Computed values

We ran DFT-r2SCAN on the (0 1 0) facet of Sn2Au4La3 in C2/m, monoclinic (4.7 Å film) and found that its work function is 4.02 eV.